First-principles data

compound  space group  theory  formation energy [eV per atom]
HfTaGe4  C2/m  r²SCAN+SOC  -0.2